With LDA, we obtain for Ge5Si3 in Pmm2 a volume of 20.9 Å³/atom.
With PET-MAD-S 1.6 (machine-learned potential), we obtain for ordered PbZr<sub>0.5</sub>Ti<sub>0.5</sub>O<sub>3</sub> in P4mm ([110] axis strained uniaxially by -1%) a volume of 13.6 Å³/atom.